{"compound": "PdNiGeSi", "space_group": "Pmn2_1, #31", "system": "(100) surface, t_film = 6.9 Å", "method": "PBEsol", "E_surf [J/m²]": 1.6}
{"compound": "ordered TaAs0.5P0.5", "space_group": "Imm2, #44", "system": "(010) surface, t_film = 3.4 Å", "method": "PBE", "E_surf [J/m²]": 1.8}
{"compound": "CsCl-type ruthenium monoaluminide", "system": "(110) surface, t_film = 6.3 Å", "method": "PBEsol", "E_surf [J/m²]": 2.5}
{"compound": "zirconium orthogermanate (ZrGeO4)", "space_group": "Cmmm, #65", "system": "(010) surface, t_film = 10.1 Å", "method": "PBE", "E_surf [J/m²]": 1.1}
{"compound": "Cs2ZrPAs", "space_group": "Immm, #71", "system": "(100) surface, t_film = 5.2 Å", "method": "PBE", "E_surf [J/m²]": 0.2}
{"compound": "columbium carbide (NbC)", "space_group": "P6_3/mmc, #194", "system": "(10-10) surface, t_film = 8.0 Å", "measured": "NbC (Fm-3m): mean surface energy 2.35 J/m²", "method": "MACE-MPA-0 (machine-learned potential)", "E_surf [J/m²]": 2.3}
{"compound": "V2Mn", "space_group": "P-3m1", "system": "(0001) surface, 10.4 Å film", "method": "PBE", "remark": "doubtful", "E_surf [J/m²]": 2.8}
{"compound": "C49 TiSi2", "space_group": "Cmcm", "system": "(001) surface, 8.9 Å film", "method": "SCAN", "remark": "doubtful: it includes the strain energy of another functional's geometry", "E_surf [J/m²]": 1.7}
{"compound": "fcc elemental ruthenium", "system": "(111) surface, t_film = 8.7 Å", "method": "PBE", "E_surf [J/m²]": 2.4}
{"compound": "lithium zinc nitride (LiZnN)", "space_group": "F-43m, #216", "system": "(110) surface, t_film = 5.2 Å", "method": "PET-OMAD-S (machine-learned potential)", "E_surf [J/m²]": 1.2}
{"compound": "ordered Sn0.5Ge0.5O2", "space_group": "I4_1md, #109", "system": "(110) surface, t_film = 9.4 Å", "method": "rigid-ion Morse (force field)", "E_surf [J/m²]": 2.0}
{"compound": "orthorhombic platinum monosilicide", "system": "(010) surface, t_film = 7.2 Å", "method": "r²SCAN", "remark": "doubtful: it includes the strain energy of another functional's geometry", "E_surf [J/m²]": 1.6}
{"compound": "germanium disulphide-II", "system": "(110) surface, t_film = 5.9 Å", "method": "PET-OMat-S (machine-learned potential)", "E_surf [J/m²]": 0.5}
{"compound": "titanium monosilicide (TiSi)", "space_group": "Cmmm, #65", "system": "(010) surface, t_film = 8.2 Å", "method": "r²SCAN", "E_surf [J/m²]": 1.2}
{"compound": "NiCo2Si6", "space_group": "Immm", "system": "(100) surface, 3.8 Å film", "method": "PET-MAD-S 1.6 (machine-learned potential)", "E_surf [J/m²]": 1.7}
{"compound": "Al3Ni2", "space_group": "R-3m, #166", "system": "(10-11) surface, t_film = 9.5 Å", "method": "PET-OMat-S (machine-learned potential)", "E_surf [J/m²]": 1.4}
{"compound": "WMo2", "space_group": "Fmmm", "system": "(001) surface, 20.0 Å film", "method": "PBEsol", "E_surf [J/m²]": 3.2}
{"compound": "Co3NiCu2", "space_group": "C2/m", "system": "(100) surface, 8.3 Å film", "method": "PBE", "E_surf [J/m²]": 1.8}
{"compound": "LaRhSi3", "space_group": "I4mm", "system": "(100) surface, 8.5 Å film", "method": "r²SCAN", "remark": "doubtful: it includes the strain energy of another functional's geometry", "E_surf [J/m²]": 1.2}
{"compound": "AgCu", "space_group": "R-3m, #166", "system": "(11-20) surface, t_film = 8.3 Å", "method": "PBEsol", "E_surf [J/m²]": 1.3}
{"compound": "TiNb2CN2", "space_group": "I4mm, #107", "system": "(110) surface, t_film = 4.4 Å", "method": "rev-vdW-DF2", "remark": "doubtful: it includes the strain energy of another functional's geometry", "E_surf [J/m²]": 1.7}
{"compound": "zinc-blende TlBi", "system": "(110) surface, t_film = 9.7 Å", "method": "PBEsol+D3", "remark": "doubtful: it includes the strain energy of another functional's geometry", "E_surf [J/m²]": 0.4}
{"compound": "HfSnO4", "space_group": "Cmmm, #65", "system": "(100) surface, t_film = 3.4 Å", "method": "SevenNet-0+D3(BJ) (machine-learned potential)", "E_surf [J/m²]": 1.6}
{"compound": "Ge2SiN4", "space_group": "P2_1/m, #11", "system": "(010) surface, t_film = 7.6 Å", "method": "MACE-MPA-0 (machine-learned potential)", "E_surf [J/m²]": 2.0}
{"compound": "Li3Al2GaO6", "space_group": "C2/m, #12", "system": "(010) surface, t_film = 12.8 Å", "method": "vdW-DF-C09", "remark": "doubtful: it includes the strain energy of another functional's geometry", "E_surf [J/m²]": 2.5}
{"compound": "rammelsbergite (nickel diarsenide)", "space_group": "Pnnm, #58", "system": "(010) surface, t_film = 8.6 Å", "method": "PBEsol", "E_surf [J/m²]": 1.1}
{"compound": "HfRh3", "space_group": "Pm-3m, #221", "system": "(111) surface, t_film = 9.1 Å", "method": "SevenNet-0 (machine-learned potential)", "E_surf [J/m²]": 1.8}
{"compound": "YScInN3", "space_group": "I4mm", "system": "(110) surface, 7.0 Å film", "method": "LDA", "remark": "doubtful: it includes the strain energy of another functional's geometry", "E_surf [J/m²]": 1.2}
{"compound": "anti-NiAs-type niobium(III) nitride", "system": "(11-20) surface, t_film = 10.4 Å", "method": "PET-MAD-S 1.6 (machine-learned potential)", "E_surf [J/m²]": 2.6}
{"compound": "VNbCN", "space_group": "P3m1, #156", "system": "(11-20) surface, t_film = 4.4 Å", "method": "PBE", "E_surf [J/m²]": 2.6}
{"compound": "monoclinic hafnium(IV) oxide", "system": "(010) surface, t_film = 7.7 Å", "method": "PBE", "remark": "doubtful: it includes the strain energy of another functional's geometry", "E_surf [J/m²]": 2.7}
{"compound": "zirconium(III) nitride (ZrN)", "space_group": "P6_3/mmc, #194", "system": "(10-10) surface, t_film = 8.2 Å", "method": "PBEsol", "E_surf [J/m²]": 2.4}